First-principles data

Formula	Symmetry	System	Functional	Work function [eV]
cobalt	-	film with its surfaces parallel to the (0001) planes, t ≈ 15 Å, outermost Co atoms replaced with Fe	DFT-r2SCAN	4.11
MgYPdAu	-	(110) film, about 12 Å thick	DFT-PBEsol	3.44
Sc2Ti2Sn2N	I4/mmm	(001) surface, 22.1 Å film	DFT-HSE06	3.50
orthorhombic Zr3Ni	Cmcm	(110) facet, 12.3 Å slab	DFT-HSE06	3.43